## gaseous CN, name: cyano radical
ωB97X-D3(BJ) results
C–N distance: 1.161 Å